Computed values

At the r2SCAN meta-GGA level, an O atom (bonded to 1 In, 1 Ga and 2 Zn; 2.57 Å from the defect) at an O vacancy holding two H (charge +2; as one H on metal and a hydroxyl; the missing O was bonded to 2 In and 1 Ga; nearest metals Ga at 1.7 Å, In at 2.3 Å, In at 2.9 Å, In at 3.3 Å and Zn at 3.4 Å) in amorphous In-Ga-Zn-O (In:Ga:Zn = 3:1:1) (remark: such values missed their lab check; a learned potential made the glass; includes a lasting rearrangement of the glass; the sign means little, as η is near 1) shows an oxygen-17 quadrupolar coupling C_Q of -2.51 MHz and a η (EFG) of 0.98. At the LAK on r²SCAN geometries level, an O atom (bonded to 3 Ga; 3.31 Å from the defect) at an O vacancy holding two H (charge +2; as one H on metal and a hydroxyl; the missing O was bonded to 2 In and 1 Ga; nearest metals Ga at 1.9 Å, In at 2.3 Å, In at 2.4 Å, In at 3.4 Å and Ga at 3.5 Å) in non-crystalline In-Ga oxide of metal composition In:Ga = 1:2 (remark: such values missed their lab check; a learned potential made the glass; includes a lasting rearrangement of the glass) shows an oxygen-17 quadrupolar coupling C_Q of 6.17 MHz. According to r²SCAN with semicore states, an O atom (bonded to 2 In and 2 Zn at 2.02 to 2.22 Å) in non-crystalline In-Zn oxide of metal composition In:Zn = 2:1 (pristine, quenched model 7) (remark: such values missed their lab check; a learned potential made the glass) has an oxygen-17 quadrupolar coupling C_Q of 2.46 MHz. At the HSE06 on r²SCAN geometries level, an O atom (bonded to 1 Ga and 3 Zn; 3.01 Å from the defect) at an O vacancy with one H 2.4 Å away (charge -1; as H on metal; the missing O was bonded to 1 In, 1 Ga and 2 Zn; the metals nearest to the vacant site are In at 1.7 Å, In at 1.9 Å, Ga at 2.5 Å, In at 2.5 Å and In at 3.4 Å) in amorphous In-Ga-Zn-O (In:Ga:Zn = 3:2:1) (remark: such values missed their lab check; a learned potential made the glass; it may ionize in a larger cell; metals trap two of the electrons, and in HSE06 such forms are almost never as stable as charge +1) shows an oxygen-17 quadrupolar coupling C_Q of -2.66 MHz. At the r²SCAN with semicore states level, an O atom (bonded to 2 Ga and 1 Zn at 1.82 to 1.94 Å) in amorphous In-Ga-Zn oxide (In:Ga:Zn = 2:3:1) (defect-free, quenched sample 3) (remark: such values missed their lab check; a learned potential made the glass; the sign means little, as η is near 1) shows an oxygen-17 quadrupolar coupling C_Q of -4.44 MHz. According to LAK on r²SCAN geometries, an O atom (bonded to 1 In and 2 Ga at 1.84 to 2.15 Å) in non-crystalline In-Ga oxide of metal composition In:Ga = 1:5 (pristine, quenched model 6) (remark: such values missed their lab check; a learned potential made the glass) has an oxygen-17 quadrupolar coupling C_Q of 5.31 MHz. At the LAK on r²SCAN geometries level, an O atom (bonded to 2 Ga and 1 Zn; 3.86 Å from the defect) at an O vacancy holding one H (charge -1; as H on metal; the missing O was bonded to 2 Ga and 1 Zn; nearest metals Zn at 1.7 Å, Ga at 1.9 Å, Zn at 2.5 Å, Zn at 3.0 Å and Ga at 3.1 Å) in non-crystalline Ga-Zn oxide of metal composition Ga:Zn = 1:1 (remark: such values missed their lab check; a learned potential made the glass; metals trap two of the electrons; includes a lasting rearrangement of the glass) shows an oxygen-17 quadrupolar coupling C_Q of 5.69 MHz. According to r2SCAN meta-GGA, an O atom (bonded to 2 In and 1 Zn; 3.96 Å from the defect) at interstitial H (charge +1; as a hydroxyl; nearest metals Ga at 2.4 Å, Ga at 2.6 Å, In at 2.8 Å, In at 3.1 Å and Zn at 3.3 Å) in reduced-density amorphous InGaZnO4 (ρ = 5.24 g cm⁻³) (remark: such values missed their lab check; a learned potential made the glass; includes a lasting rearrangement of the glass) has an oxygen-17 quadrupolar coupling C_Q of 5.74 MHz and a η (EFG) of 0.22.